When BaCaGe (space group #62) is calculated with DFT-HSE06, the calculated least direct gap is 0.63 eV, the calculated band gap with spin-orbit coupling is 0.63 eV, the density is 4.11 g/cm³ and the energy above competing phases is -39 meV/atom.
We ran DFT-r2SCAN on Sc2BiO (space group P4/nmm) and found that its mean ε2 of the transitions between bands from 800 to 2500 nm is 14.0, its mean absorption of a small sphere in water from 700 to 1350 nm is 8.4 μm² per μm³ and its mean absorption of a small sphere in water from 400 to 700 nm is 13.1 μm² per μm³.
We ran r2SCAN, with independent particles on Pd3As (space group I-4) and found that its film's extinction coefficient k at 365 nm is 2.48 and its film's refractive index n at 365 nm is 2.12.
When anti-Ruddlesden-Popper Sr4Sb2O is calculated with r2SCAN+rVV10, without spin-orbit coupling, over all directions, the mean electron effective mass is 0.26 electron masses.
We ran r2SCAN+rVV10 on the (101) facet of InGa2Sb3 (space group #9) and found that its surface energy is 0.6 J/m².
We ran DFT-r2SCAN on BaGaBi2 (space group #15) and found that its volume is 33 Å³ per atom.
We ran DFT-r2SCAN on BaGaF5 (space group P212121) and found that its bulk modulus is 47 GPa.
We ran r2SCAN, quasi-harmonic to first order on alpha-SrTa2O6 and found that its mean linear thermal expansion at 300 K by r2SCAN is 7.1 10⁻⁶/K, its mean linear thermal expansion from 300 to 1000 K by r2SCAN is 8.3 10⁻⁶/K, its mean Grüneisen parameter at 300 K by r2SCAN is 1.19 and its thermal pressure coefficient at 300 K by r2SCAN is 2.85 MPa/K.
We ran r2SCAN, with HSE06's ε∞ on BaCrReO6 (space group P312) and found that its static dielectric constant is 15.
We ran DFT-r2SCAN on AlCr4Se8 (space group #216) and found that its formation energy is -0.8 eV per atom.
When Sr6MgSn(BO3)6 (space group #148) is calculated with DFT-r2SCAN, the shear modulus is 48 GPa and the Young's modulus is 121 GPa.
When RbPtAg (space group #7) is calculated with DFT-r2SCAN (remark: with spin-orbit coupling), the energy above competing phases is 59 meV/atom.